interstitial H near the interface of Al2O3 on cation-terminated In0.5Ga0.5As(001), 0.6 Å into the amorphous Al2O3 from interface 1, the upper cation-terminated (001) face of In0.5Ga0.5As against Al2O3, bonded to 1 O at charge +1, bonded to 1 O at charge -1 by HISS (remark: one site in one model; one charge is only metastable; includes a wider rearrangement of the stack; the H stays a proton, with its electrons on the stack's own atoms; the same calculation in HSE06 missed its lab check) -> +1/-1 CTL relative to the In0.5Ga0.5As VBM 1.40 eV
tetragonal HfO2 in P42/nmc with Ca at 3.12% of the cation sites, compensating O vacancies at 1.56% and non-compensating O vacancies at 3.12% of the O sites, σ = 0, single SQS configuration, Hf31CaO61 by HSE06 on r2SCAN+rVV10 geometries (remark: the same calculation in r2SCAN+rVV10 missed its lab check; the tetragonal cell is distorted, and is tetragonal only on average) -> ΔE vs. Pca2_1 43.8 meV per formula unit
reaction IrCp(CO)2* → Ir(cyclo[CCHCHCHCH])(CO)2* + H* on Ir(111) precovered with 5.0 O per nm², in-plane cell area 1.61 nm² by harmonic transition-state theory on rev-vdW-DF2 (remark: this method missed its lab check on clean surfaces' barriers; may be too fast, as any rise to the separated fragments isn't counted) -> log10(sr) at 300 °C, with sr the reactive sticking coefficient without blocking by the layer 0.0
α-cristobalite SiO2(101) surface with 4.9 single silanol groups per nm², C atom (bonded to 3 H and C; one of 3 alike) of intact adsorbed Y(EtCp)3, adsorbate coverage of 0.61 per nm² by r2SCAN on r2SCAN+rVV10 geometries -> Bader charge on C in the ground state -0.04 e, QTAIM charge of C in the presence of the core hole, including the hole's charge -1.08 e, adsorbate's uptake of Bader electrons in response to core ionisation (overstates the charge transfer) 0.06, CLS_max − CLS_min for C 1s over like atoms (initial state) 0.21 eV
threefold-coordinated Si with two Si and one O neighbours and a dangling bond, near the SiO2/Si(001) interface (model 3), 0.7 Å into the Si from interface 2, total charge -1, reaction: Si-H + H in a bond of the channel → bare Si + H2 by DFT (r2SCAN) (remark: one path at one site in one model; the bonds that change differ from those named; more than one step, with one saddle converged; the products have a lower arrangement; only H's modes are counted; the same calculation in HSE06 missed its lab check) -> ZPE(TS) − ZPE(initial state), H isotope -0.139 eV, zero-point correction to the forward migration or reaction barrier for ²H -0.098 eV, zero-point shift of the backward barrier, protium -0.099 eV, zero-point contribution to the barrier of the back reaction with deuterium -0.070 eV, ZPE correction to ΔE_rxn with ordinary hydrogen (protium) -0.040 eV, ΔZPE of reaction for D -0.028 eV
shorted capacitor of tetragonal (P4mm) PbTiO3 (001) on SrO-ended SrRuO3(001) and under Au(001), 17 cation layers ending in TiO2, cubic perovskite SrRuO3 and fcc Au coherently strained to the film, ideal abrupt interfaces, single-domain, P ↓ spontaneously reversed from P ↑ by LDA on r2SCAN+rVV10 geometries (remark: the same calculation in HSE06 missed its lab check; the top electrode is strained by up to 5.7%; sensitive to the k-mesh; carriers spilled into the film in r2SCAN+rVV10, so barriers and fields reflect a pinned band edge, not the interface) -> φBn at the interface where P points from the electrode into the film 0.74 eV, Φn (P pointing toward the interface) -0.30 eV, hole barrier Φh at the interface with negative bound polarization charge 0.82 eV, depth of the valence-band maximum below the electrode Fermi level (P toward the interface) 1.86 eV
bare Mo(110), surface Mo atom (bonded to 10 Mo, and to O of the adsorbate; 0.1 Å above the adsorbate-free surface's top heavy atom) beside reacted WOCl4 (split into Cl3OW (on Mo) and Cl (on Mo)), coverage 0.89 per nm² by r2SCAN on r2SCAN+rVV10 geometries (remark: other products may be lower) -> Bader charge on Mo in the ground state 0.39 e, QTAIM charge of Mo in the presence of the core hole, including the hole's charge -0.07 e
polar orthorhombic (Pca21) ZrO2 with Ce on 6.25% of the cation sites, (001) film at +3% biaxial strain, one quasi-random Zr30Ce2O64 cell, uniform polarization reversal with oxygen crossing the cation planes, through Pbcm by r2SCAN+rVV10 -> mean anion–cation relative displacement 0.791 Å, average effective charge carried by an anion during switching -2.11 e
α-Al2O3 (space group R-3c), Pb on Al's site, charge 0, spin 1/2, about C3 symmetry, nucleus: Al with 6 O at 1.82 to 1.99 Å, 2.95 Å from the atom with the most spin, mean of 3 alike by PBEsol on HSE06 geometries -> e²qQ/h of ²⁷Al -2.93 MHz, net unpaired spin inside the atomic Voronoi polyhedron -0.001 electrons
InAlP2 (P-4m2) with 6.25% of the P sites occupied by Si (1.4×10²¹ cm⁻³), chemically ordered alloy, periodic neutral impurities, r2SCAN lattice of the undoped host, spin-orbit coupling neglected by TASK on r2SCAN geometries (remark: not checked against measurements) -> M_rms·V_cell for dopant scattering of holes (q = 0.78 Å⁻¹, states 0.21 eV from Ev) 190 eV Å³
amorphous indium gallium oxide with an atomic In:Ga ratio of 3:1, O atom (neighbours Ga at 1.91 Å (which has 4 O), Ga at 2.07 Å (5 O), In at 2.23 Å (5 O), In at 2.24 Å (7 O)), quenched structure 5, no defects, broadening of 1 eV, energy axis shifted so the ZnO peak matches experiment by r2SCAN with half a core hole (remark: not checked against measurements; a learned potential made the glass) -> O K-edge absorption cross section at the 1st of 2 peaks 1.30 Mb, O K-edge XAS peak cross-section (peak 2 of 2) 0.83 Mb
interstitial C near the interface of nitrided SiO2 on the polar faces of 4H-SiC, 2.2 Å into the amorphous SiO2 from interface 2, the C face, (000-1), of 4H-SiC against nitrided SiO2, bonded to 1 O + 1 Si at charge +2, bonded to 1 O + 2 Si at charge -2 by hybrid DFT (HSE06) (remark: one site in one model; this method missed its lab check) -> isotropic O-17 hyperfine coupling constant of the atom with the largest spin density, charge state +1 -28.8 MHz
hydrogen-terminated Si0.5Ge0.5 (100) in the 2×1 reconstruction with singly capped dimer atoms, recoil ejection of SiH from the surface, kick along the outward normal to the group SiH as a whole, which has 2 Si-Ge and 1 Si-Si bonds to the surface and whose Si lies 1.50 Å below the highest atom, 1.22 nm² cell at 0 K by DFT (r2SCAN) -> average Si-Ge bond length to the surface before the kick 2.42 Å, length of its Si-Si bond to the surface (before the kick) 2.35 Å, intra-group Si-H bond length in the unkicked structure 1.49 Å, Σq_Bader of the group before the kick 0.20 e
a Ge dangling bond (backed by two Ge and one Si) with added OH near the interface of SiO2 on relaxed Si0.25Ge0.75(001), 0.5 Å into the Si0.25Ge0.75 from interface 2 by DFT (r2SCAN) (remark: one site in one model; a metastable level in HSE06; a lower structure may be missing; the passivant doesn't stay bonded at the defect; the defect moves or rebonds away from this site; its rebonding leaves an atom further out short of a bond; its depth differs with its charge; the same calculation in HSE06 missed its lab check) -> -1/-2 CTL relative to the Si0.25Ge0.75 VBM 0.44 eV
amorphous InGaZnO4 with 6.9 OH groups/nm², C atom (bonded to 3 C) of intact adsorbed Pt(MeCp)Me3, adsorbate coverage of 0.86 per nm² by PBEsol ΔSCF on r2SCAN+rVV10 geometries (remark: not checked against measurements; one small patch, and a learned potential made the glass; the surface is metastable, as it has a lower form; partly dissociated, with a bond stretched by over 18%; a bond of the surface opens) -> core-level C 1s binding-energy shift (relative to C bonded to 3 C and Pt in gaseous Pt(MeCp)Me3) -1.71 eV
amorphous indium zinc oxide with an atomic In:Zn ratio of 2:1, O atom (bonded to 2 In and 2 Zn; 3.42 Å from the defect) at interstitial H (charge -1; as a hydroxyl; nearest metals Zn at 2.4 Å, In at 2.6 Å, In at 2.7 Å, Zn at 2.8 Å and In at 2.9 Å) by DFT (r2SCAN) (remark: such values missed their lab check; a learned potential made the glass; it may ionize in a larger cell; metals trap two of the electrons, and in HSE06 such forms are almost never as stable as charge +1; includes a lasting rearrangement of the glass) -> NQCC C_Q for ¹⁷O -1.49 MHz, quadrupolar asymmetry parameter ηQ 0.47
tin disulfide (SnS2) (space group P-3m1), 1T, tensile strain along [2-1-10] with all other stresses allowed to relax by optB88-vdW -> true stress at 15% tensile strain 8.75 GPa
amorphous Ga-Zn oxide (Ga:Zn = 5:1), Ga atom (bonded to 5 O; 3.91 Å from the defect) at an O vacancy with one H 3.9 Å away (charge +1; as H on metal; the missing O was bonded to 3 Ga; the metals nearest to the vacant site are Ga at 1.8 Å, Ga at 2.1 Å, Ga at 2.4 Å, Ga at 2.9 Å and Ga at 3.2 Å) by DFT (r2SCAN) (remark: not checked against measurements; a learned potential made the glass; without the cell's charged background, about 0.2 eV higher per unit of positive charge; with the core hole its sign may differ) -> initial-state contribution to the Ga 1s binding energy shift from the average over Ga atoms in the defect-free film 0.10 eV, defect-induced initial-state shift in the Ga 1s binding energy of the same atom 0.03 eV
Al3Ni2 (space group P-3m1), vacancy-assisted tungsten migration, occupying the Ni lattice site, associated with a missing Ni atom by optB86b-vdW on r2SCAN geometries (remark: not checked against measurements) -> solute–vacancy binding energy (positive = attractive) 0.76 eV
hydroxylated hexagonal La2O3(0001), with 10.0 OH per nm², C atom (in C7H12NOZr; bonded to 3 H and N; one of 2 alike) of the adsorbed product of the step O-Zr(C5H5)(NMe2)2* + H2O → O-Zr(C5H5)(NMe2)(OH)* + HNMe2 (earlier: ZrCp(NMe2)3 binds at O-H and loses NMe2 as HNMe2), coverage 0.83 per nm² by r2SCAN on r2SCAN+rVV10 geometries (remark: one of several forms of this termination; the surface is metastable, as it has a lower form; the product may have lower forms) -> Bader charge on C in the ground state 0.37 e
interstitial O near the interface of amorphous Hf0.5Zr0.5O2 on amorphous SiO2, 4.0 Å into the amorphous Hf0.5Zr0.5O2 from interface 1, bonded to 3 Hf + 1 O at charge +2, bonded to 1 Hf + 1 Si at charge -2 by hybrid DFT (HSE06) (remark: one site in one model; the glass itself may hold the carrier; includes a wider rearrangement of the stack; the defect moves or rebonds away from this site; not converged with the cell's size; this method missed its lab check) -> (+2/0) charge transition level above the VBM of amorphous Hf0.5Zr0.5O2 0.40 eV, depth of the (+2/0) defect level below the conduction band edge of amorphous Hf0.5Zr0.5O2 4.91 eV, (+2/0) charge transition level above the VBM of amorphous SiO2 1.16 eV, depth of the (+2/0) defect level below the conduction band edge of amorphous SiO2 6.32 eV
bare Cu(100), C atom (in C5H5Mg; bonded to H, 2 C and Mg; one of 5 alike) of reacted MgCp2 (split into C5H5Mg (on Cu) and C5H5 (on Cu)), coverage 0.99 per nm² by PBEsol ΔSCF on r2SCAN+rVV10 geometries (remark: not checked against measurements; other products may be lower; a charge-transfer final state, so the main line may lie higher) -> core-level C 1s binding-energy shift (relative to C bonded to H, 2 C and Mg in gaseous MgCp2, after adding the adsorbate-free surface's work function) -0.90 eV
interstitial B at the Σ3 (112)[1-10] symmetric tilt grain boundary in L12 Al3Sc, solute coverage 0.61 atoms/nm² by RPBE (remark: not checked against measurements) -> E_seg at the most stable site vs. the same site type in bulk Al3Sc (negative if bound) -1.00 eV
monoclinic hafnia (space group P21/c), complex of yttrium replacing hafnium and interstitial hydrogen, charge +1, spin 1/2, about C1 symmetry, nucleus: Y with 7 O at 2.16 to 2.39 Å, part of the defect, 2.39 Å from the atom with the most spin by PBEsol on HSE06 geometries (remark: the isotropic part lacks core polarization) -> ⁸⁹Y Fermi contact coupling a_iso 1.87 MHz, A_dip(⁸⁹Y) (A∥ = A_iso + 2A_dip) -0.05 MHz